First-principles data

Within PBEsol+D3, I_S in H2 Li1 Na1 S2 (C2) (1 out of 8) (remark: doubtful: the result may have an error that comes from the set-up or the analysis) is found to have a maximum local spin moment of 0.115 μ_B.
Within DFT (PBEsol), a nanosheet of Hf1 S4 Sn1 (P21/m) (2-layer slab) is found to have an electron affinity χ of 5.26 eV.
Ge4 Si7 Sn1 (Cm) was studied in PET-OMat-S (machine-learned potential), where its V/N equals 22.6 Å3/atom.
Se_O (6-fold site) in Gd1 K1 Na1 O5 Ta1 (P4/nmm) (1 out of 20) was studied in DFT (PBEsol), where its cell parameter a equals 5.660 angstrom, its c lattice constant equals 8.623 angstrom, its avg. dopant–NN distance equals 2.396 angstrom and its volume change per atom equals 5.686 %.
The (001) surface of Co5 Ni2 (C2/m) (5.4 Å slab) was studied in vdW-DF2, where its density of states within about 0.2 eV of the Fermi energy equals 1.283 states/eV per atom, its spin polarisation in the vicinity of the Fermi level equals -70.04 % and its maximum local spin moment equals 1.891 μ_B.
N_O (3-fold site) in M-EuTaO4 (1 out of 16) was studied in hybrid DFT (HSE06), where its density of states within about 0.4 eV of the Fermi energy equals 0.000 states/eV per atom, its net spin magnetization integrated over the cell equals 23 μ_B and its maximum local spin moment equals 5.976 μ_B.
Al1 Bi1 Ni2 Ti2 (I-42d) was studied in DFT (PBEsol), where its Voigt–Reuss–Hill shear modulus equals 71.10 GPa, its modulus of elasticity (Hill average) equals 180.3 GPa, its elastic stiffness constant C11 equals 231.1 GPa, its elastic stiffness constant C12 equals 81.75 GPa and its elastic stiffness constant C13 equals 78.18 GPa.
Within DFT (PBEsol), the (010) surface of Ga1 Ni2 P1 (P21/c) (8.4 Å slab) is found to have a WF of 4.82 eV.
Cu4 Mg1 Sc1 (F-43m) was studied in PET-MAD-S 1.6 (machine-learned potential), where its heat of formation equals -0.23 eV atom⁻¹.
Pd substituting for Cu in RuCu3Al8 (Pm-3m) (1 in 6) was studied in hybrid DFT (HSE06), where its density of states within about 0.4 eV of the Fermi energy equals 0.355 states/eV per atom.
Within DFT-LDA, V_Sc^0 in Ga2 N4 Sc1 Y1 (P2/m) (32 atoms per supercell) is found to have a computed largest energy gap near the Fermi level of 1.574 eV and a computed energy gap between occupied and unoccupied states of 0.000 eV.
The (11-20) surface of MgHgS2 (R-3m) (3.9 Å film) was studied in hybrid DFT (HSE06), where its average distance from each atom to its closest neighbor equals 2.363 angstrom, its slab thickness between the outermost nuclei equals 2.423 angstrom and its shortest interatomic distance equals 2.335 angstrom.
The (10-10) surface of Ga1 Ir3 Y2 (P63/mmc) (9.5 Å slab) was studied in DFT (r2SCAN), where its γ_surf equals 2.01 J/m².
In1 N1 Ti1 Y2 (P4/mmm) was studied in DFT (r2SCAN), where its heat of formation equals -1.10 eV atom⁻¹.
Bi_Ge in thortveitite-type Sc2Ge2O7 (1 out of 6) was studied in rev-vdW-DF2 (remark: doubtful: it includes the strain energy of another functional's geometry), where its energy of substitution equals 3.50 eV.
Ba3 Ca1 Se1 Te3 (Amm2) was studied in TASK, where its computed E_gap equals 2.89 eV.
V_Cd^0 in Cd1 Pb2 Te3 (P-3m1) (24 atoms per supercell) was studied in r2SCAN+rVV10, where its computed largest energy gap near the Fermi level equals 0.285 eV and its computed energy gap between occupied and unoccupied states equals 0.000 eV.
Within SevenNet-l3i5+D3(BJ) (machine-learned potential), In_Zn (site 1 of 4) in Cd2 S3 Se3 Zn4 (Pm) (1 out of 8) is found to have an energy of substitution of 0.42 eV.
Hg1 Mg3 O2 S2 (C2) was studied in DFT (r2SCAN), where its bulk modulus B equals 81 GPa.
Cu substituting for Au (3-fold site) in Sr3Au4Al2 (C2/m) (1 in 12) was studied in DFT (r2SCAN), where its energy of substitution equals 1.37 eV.
Within DFT (PBEsol), Cu substituting for Mg in Mg2V2O7 (C2/c) (1 in 8) is found to have a computed energy gap between occupied and unoccupied states of 0.850 eV.
Ge_In in Ag3 In1 (C2/m) (1 out of 8) was studied in DFT-LDA, where its density of states within about 0.4 eV of the Fermi energy equals 0.314 states/eV per atom.
The (111) surface of Ir1 Mn3 (Pm-3m) (8.2 Å slab) was studied in DFT (r2SCAN) (remark: doubtful), where its WF equals 4.06 eV.
Within hybrid DFT (HSE06), V_Pd^0 in Ba1 Ga1 Pd2 (Pmmn) (32-atom cell, chemical potentials of the pure elements) (remark: doubtful: it includes the strain energy of another functional's geometry) is found to have a defect formation enthalpy ΔH_f of 1.54 eV.